Computed values

Within DFT-r2SCAN, HfZrAuN [Cmcm, #63] is found to have an interband ε2 at 3 eV of 11 and an interband ε2 at 5 eV of 8.8.

Ce₂Zn₅Pb [Cmcm, #63] was studied in DFT-r2SCAN, where its average Ce Bader charge equals 1.42 e, its average Zn Bader charge equals -0.33 e and its average Pb Bader charge equals -1.18 e.

Sc₂NiAl₄Si₂ [I4/mmm, #139] was studied in DFT-r2SCAN, where its lightness (L*) equals 75, its CIELAB red-green coordinate a* equals 1, its CIELAB b* equals -2 and its C* (CIELAB color) equals 2.

Within DFT-r2SCAN, CoNi₂Rh [I4/mmm, #139] is found to have a formation energy per atom of 0.00 eV/atom.